A C atom (in C4H12NO3Si; bonded to 3 H and C; C-C 1.52 Å) of the adsorbed product of the step O-SiH2(NEt2)* + O3 → O-SiH2(NEtCHMe-OOOH)* (earlier: SiH2(NEt2)2 binds at O-H and loses NEt2 as HNEt2) on α-cristobalite SiO2(101) with 4.9 single silanols per nm² (coverage 0.61 per nm²) was studied in PBEsol ΔSCF on r2SCAN+rVV10 geometries (remark: not checked against measurements; the product may have lower forms), where its core-level C 1s binding-energy shift (relative to C bonded to 3 H and C in gaseous SiH2(NEt2)2) equals -0.16 eV.
Within PBEsol ΔSCF on r2SCAN+rVV10 geometries, a C atom (in C9H15Pt; bonded to 3 H and Pt; one of 3 alike) of the adsorbed product of the step Pt(MeCp)Me3 → C9H15Pt* + H* (Pt(MeCp)Me3 dissociates at a C-H bond of the ring's methyl) on Ru(0001) slab with an ordered (2×2) overlayer of O adatoms in threefold hcp positions (¼ monolayer) (adsorption density 0.99 nm⁻²) (remark: not checked against measurements; the product may have lower forms; a charge-transfer final state, so the main line may lie higher) is found to have a core-level C 1s binding-energy shift (relative to C bonded to 3 H and Pt in gaseous Pt(MeCp)Me3, after adding the adsorbate-free surface's work function) of -0.02 eV.
A C atom (bonded to 3 H and C) of intact adsorbed HNEtMe on amorphous HfO₂ bearing 6.7 OH groups per square nanometer (adsorption density 0.84 nm⁻²) was studied in HSE06 ΔSCF on r2SCAN+rVV10 geometries (remark: not checked against measurements; one small patch, and a learned potential made the glass), where its core-level C 1s binding-energy shift (relative to C bonded to 3 H and C in gaseous HNEtMe) equals -0.84 eV.
Within r2SCAN ΔSCF on r2SCAN+rVV10 geometries, a C atom (in C7H10NZr; bonded to 3 H and N) of the adsorbed product of the step O-Zr(C5H5)(NMe2)2* → O-Zr(C5H5)(NMeCH2)* + HNMe2 (earlier: ZrCp(NMe2)3 binds at O-H and loses NMe2 as HNMe2) on hydroxylated m-ZrO₂(1̄11) at a bridging OH coverage of 4.5 nm⁻² (adsorption density 0.75 nm⁻²) (remark: not checked against measurements; the product may have lower forms) is found to have a core-level C 1s binding-energy shift (relative to C bonded to 3 H and N in gaseous ZrCp(NMe2)3) of -0.75 eV, an initial-state part of the C 1s shift (relative to C bonded to 3 H and N in gaseous ZrCp(NMe2)3) of 0.31 eV and a final-state (screening) part of the C 1s shift (relative to C bonded to 3 H and N in gaseous ZrCp(NMe2)3) of -1.06 eV.
A C atom (bonded to O and Co; one of 7 alike) of intact adsorbed Co2(CO)8 on Si-terminated bare CoSi₂(111) surface (outermost trilayer Si-Co-Si) (adsorption density 0.91 nm⁻²) was studied in PBEsol ΔSCF on r2SCAN+rVV10 geometries (remark: not checked against measurements; at best metastable, as a reacted form is lower), where its core-level C 1s binding-energy shift (relative to C bonded to O and Co in gaseous Co2(CO)8, a mean over 6 such atoms, after adding the adsorbate-free surface's work function) equals -1.87 eV.
A C atom (in C11H22HfN3; bonded to 2 C and Hf, and to Si of the surface) of reacted HfCp(NMe2)3 (split into C11H22HfN3 (on N and Si) and H (on N)) on β-Si₃N₄ (0001) surface without adsorbates (adsorption density 0.67 nm⁻²) was studied in PBEsol ΔSCF on r2SCAN+rVV10 geometries (remark: not checked against measurements; the surface is metastable, as it has a lower form; other products may be lower), where its core-level C 1s binding-energy shift (relative to C bonded to H, 2 C and Hf in gaseous HfCp(NMe2)3) equals -0.15 eV.
Within RPBE ΔSCF on r2SCAN+rVV10 geometries, a C atom (bonded to 4 Cl) of intact adsorbed CCl4 on clean Cu(111) (adsorption density 1.14 nm⁻²) (remark: not checked against measurements; at best metastable, as a reacted form is lower) is found to have a core-level C 1s binding-energy shift (relative to C bonded to 4 Cl in gaseous CCl4, after adding the adsorbate-free surface's work function) of -3.47 eV.
A C atom (in C5H9O2; bonded to 3 H and C; one of 2 alike) of reacted acetylacetone (enol) (turned into C5H9O2 (with H from the slab, on Si)) on fully H-covered Si(111) (one terminal H per top Si) (adsorption density 0.87 nm⁻²) was studied in r2SCAN ΔSCF on r2SCAN+rVV10 geometries (remark: not checked against measurements; other products may be lower), where its core-level C 1s binding-energy shift (relative to C bonded to 3 H and C in gaseous Hacac, a mean over 2 such atoms) equals -1.68 eV, its initial-state part of the C 1s shift (relative to C bonded to 3 H and C in gaseous Hacac, a mean over 2 such atoms) equals -0.24 eV and its final-state (screening) part of the C 1s shift (relative to C bonded to 3 H and C in gaseous Hacac, a mean over 2 such atoms) equals -1.44 eV.
A C atom (bonded to 3 C and Ru; one of 2 alike) of intact adsorbed (2,4-dimethylpentadienyl)(ethylcyclopentadienyl)ruthenium on bare Mo(110) (coverage 0.89 per nm²) was studied in PBEsol ΔSCF on r2SCAN+rVV10 geometries (remark: not checked against measurements; partly dissociated, with a bond stretched by over 18%), where its core-level C 1s binding-energy shift (relative to C bonded to 3 C and Ru in gaseous Ru(EtCp)(dmpd), a mean over 2 such atoms, after adding the adsorbate-free surface's work function) equals -0.62 eV.
A C atom (in C3NiO3; bonded to O and Ni, and to Pt of the surface; one of 2 alike) of the adsorbed product of the step Ni(CO)4 → Ni(CO)3* + CO* on bare Pt(111) (coverage 0.94 per nm²) was studied in r2SCAN ΔSCF on r2SCAN+rVV10 geometries (remark: not checked against measurements; the program warned about the relaxation's electronic state; the product may have lower forms), where its core-level C 1s binding-energy shift (relative to C bonded to O and Ni in gaseous Ni(CO)4, after adding the adsorbate-free surface's work function) equals -2.30 eV, its initial-state part of the C 1s shift (relative to C bonded to O and Ni in gaseous Ni(CO)4, after adding the adsorbate-free surface's work function) equals 0.88 eV and its final-state (screening) part of the C 1s shift (relative to C bonded to O and Ni in gaseous Ni(CO)4, after adding the adsorbate-free surface's work function) equals -3.18 eV.
Within PBEsol ΔSCF on r2SCAN+rVV10 geometries, a C atom (bonded to 3 H and O) of intact adsorbed Hf(MeCp)2Me(OMe) on amorphous Al2O3 with 7.2 OH per nm² (coverage 0.45 per nm²) (remark: not checked against measurements; one small patch, and a learned potential made the glass; the surface is metastable, as it has a lower form; a bond of the surface opens) is found to have a core-level C 1s binding-energy shift (relative to C bonded to 3 H and O in gaseous Hf(MeCp)2Me(OMe)) of -0.38 eV.
Within PBEsol ΔSCF on r2SCAN+rVV10 geometries, a C atom (bonded to H, N and C; one of 2 alike) of intact adsorbed pyridine on bare zinc-blende ZnS(110) (adsorption density 0.82 nm⁻²) (remark: not checked against measurements; less sure, as electrons probably drifted into a level that the hole pulls down) is found to have a core-level C 1s binding-energy shift (relative to C bonded to H, N and C in gaseous pyridine) of 0.10 eV.
Within HSE06 ΔSCF on r2SCAN+rVV10 geometries, a C atom (bonded to O and 2 C; one of 2 alike) of intact adsorbed acetylacetone (enol) on bare TiO₂ anatase (101) surface (adsorption density 0.86 nm⁻²) (remark: not checked against measurements; less sure, as electrons probably drifted into a level that the hole pulls down) is found to have a core-level C 1s binding-energy shift (relative to C bonded to O and 2 C in gaseous Hacac, C-O 1.25 Å, C-C 1.43 to 1.50 Å) of 0.44 eV.
A C atom (bonded to 3 H and C; one of 2 alike) of intact adsorbed iPrOH on bare β-Ga2O3(010) (coverage 0.73 per nm²) was studied in r2SCAN ΔSCF on r2SCAN+rVV10 geometries (remark: not checked against measurements; the surface is metastable, as it has a lower form), where its core-level C 1s binding-energy shift (relative to C bonded to 3 H and C in gaseous iPrOH, a mean over 2 such atoms) equals 0.10 eV, its initial-state part of the C 1s shift (relative to C bonded to 3 H and C in gaseous iPrOH, a mean over 2 such atoms) equals 1.13 eV and its final-state (screening) part of the C 1s shift (relative to C bonded to 3 H and C in gaseous iPrOH, a mean over 2 such atoms) equals -1.03 eV.
Within RPBE ΔSCF on r2SCAN+rVV10 geometries, a C atom (in C7H9; bonded to H and 2 C; C-C 1.39 to 1.44 Å) of the adsorbed product of the step Ru(EtCp)2 → Ru(EtCp)* + EtCp* on (111) surface of iridium with 25% of its fcc hollows occupied by oxygen in a 2×2 superstructure (adsorption density 0.98 nm⁻²) (remark: not checked against measurements; the product may have lower forms) is found to have a core-level C 1s binding-energy shift (relative to C bonded to H, 2 C and Ru in gaseous Ru(EtCp)2, the lower in binding energy of 2 such, after adding the adsorbate-free surface's work function) of -0.86 eV.
Within r2SCAN ΔSCF on r2SCAN+rVV10 geometries, a C atom (in C10H14InO4; bonded to H and 2 C; one of 2 alike) of the adsorbed product of the step O-H* + In(acac)3 → O-In(acac)2* + Hacac on (0001)-oriented wurtzite-phase ZnO, surface-hydroxylated to 5.6 bridging OH groups/nm² (adsorption density 0.92 nm⁻²) (remark: not checked against measurements; the slab has an unscreened polarization field; the product may have lower forms) is found to have a core-level C 1s binding-energy shift (relative to C bonded to H and 2 C in gaseous In(acac)3) of -1.49 eV, an initial-state part of the C 1s shift (relative to C bonded to H and 2 C in gaseous In(acac)3) of -0.55 eV and a final-state (screening) part of the C 1s shift (relative to C bonded to H and 2 C in gaseous In(acac)3) of -0.94 eV.
Within HSE06 ΔSCF on r2SCAN+rVV10 geometries, a C atom (bonded to 3 H and C; C-C 1.52 Å) of intact adsorbed iPrOH on bare bixbyite In2O3(111) (coverage 0.56 per nm²) (remark: not checked against measurements) is found to have a core-level C 1s binding-energy shift (relative to C bonded to 3 H and C in gaseous iPrOH, 1.52 Å from its heavy neighbour) of -0.56 eV.
A C atom (in C2H6Ga; bonded to 3 H and Ga; one of 2 alike) of the adsorbed product of the step N-H* + GaMe3 → N-GaMe2* + CH4 on fully NH-covered TiN(111), with NH on the N sites that continue the bulk lattice (adsorption density 1.08 nm⁻²) was studied in RPBE ΔSCF on r2SCAN+rVV10 geometries (remark: not checked against measurements; an idealized termination; the product may have lower forms; the hole is probably overscreened in this small cell), where its core-level C 1s binding-energy shift (relative to C bonded to 3 H and Ga in gaseous GaMe3, after adding the adsorbate-free surface's work function) equals -2.75 eV.
Within HSE06 ΔSCF on r2SCAN+rVV10 geometries, a C atom (in C6H18N3Ti; bonded to 3 H and N; one of 6 alike) of the adsorbed product of the step O-H* + Ti(NMe2)4 → O-Ti(NMe2)3* + HNMe2 on Si₀.₅Ge₀.₅(100) with Si–OH and Ge–H on every dimer, alternating sides along the dimer row (adsorption density 0.82 nm⁻²) (remark: not checked against measurements; one random arrangement of the alloy; the product may have lower forms) is found to have a core-level C 1s binding-energy shift (relative to C bonded to 3 H and N in gaseous Ti(NMe2)4, a mean over 8 such atoms) of -0.72 eV.
A C atom (in C6H16NSi; bonded to H, N and 2 C; one of 2 alike) of reacted SiH3(NiPr2) (split into C6H16NSi (on Cu and O) and H (on Cu)) on pristine Cu₂O(111) (adsorption density 0.81 nm⁻²) was studied in PBEsol ΔSCF on r2SCAN+rVV10 geometries (remark: not checked against measurements; another termination may be more stable; the surface is metastable, as it has a lower form; includes a rearrangement of the slab; other products may be lower; less sure, as electrons probably drifted into a level that the hole pulls down), where its core-level C 1s binding-energy shift (relative to C bonded to H, N and 2 C in gaseous SiH3(NiPr2)) equals 0.02 eV.